| Crystal | Space group | System | Functional | Remark | Total magnetic moment per cell [μB] | Largest on-site spin moment [μB] |
|---|---|---|---|---|---|---|
| K2O6BrCl | No. 160 | neutral K vacancy defect (VK) (site 1 of 2), supercell size: 70 atoms | r2SCAN | doubtful: the moment doesn't fit the electron count, so bands are partly filled on this k-mesh | 0.748 | 0.018 |
| PbGeSi14 | No. 111 | In on the Si site (InSi) (site 5 of 5), 1/28 substitution | rSCAN | doubtful | 0.259 | 0.019 |
| Sr2MgB2O6 | No. 12 | Ge on the B site (GeB), 25% Ge doping | PBE+D3 | - | 1 | 0.362 |
| MnSiN2 | Pna21 | Sb substituting for Si, 1 in 8 | LDA | - | 1 | 4.430 |